Calculated properties

GGA-PBE gives the (101̄0) surface plane of magnesium zinc oxide (MgZn₅O₆) [P31m] (9.9 Å film) a surface energy per unit area of 0.9 J/m².
LDA predicts that the (112̄0) surface plane of 211 MAX phase Zr₂AlC (4.9 Å film) has a vacuum work function of 3.7 eV.
GGA-PBEsol gives a (001) surface slab of nickel silicide (NiSi) (about 9 Å thick) a D(E) averaged from about 0.2 eV below to about 0.2 eV above E_F of 0.311 states/eV per atom.
GGA-PBE gives the (110) surface of MnZn [Pm-3m] (4.2 Å film) (remark: not the ground state) a D(E) averaged from about 0.2 eV below to about 0.2 eV above E_F of 1.433 states/eV per atom and a max. atomic spin moment m_s of 3.329 Bohr magnetons.
GGA-PBE predicts that the (001) surface plane of theta-Al₂O₃ (16.5 Å film) has a ⟨d_NN⟩ of 1.784 angstrom, a separation of the film's two opposite outermost atomic planes of 15.41 angstrom and a minimum atomic pair distance r_min of 1.715 angstrom.
GGA-PBEsol gives the (100) surface plane of ordered Ga₀.₈Al₀.₂Sb [Imm2] (4.3 Å film) an IP of 4.9 eV.
GGA-PBE gives a Si-for-P substitution in AlGaNP [R3m] (1 in 7) (remark: doubtful: it includes the strain energy of another functional's geometry) a substitutional energy of 2.4 eV.
GGA-PBEsol gives BaFe₂PAs [I4mm] a unit-cell parameter a of 3.832 angstrom, a lattice constant c of 12.27 angstrom, a mass density of 6.545 g/cc, a ⟨d_NN⟩ of 2.428 angstrom and a minimum atomic pair distance r_min of 2.176 angstrom.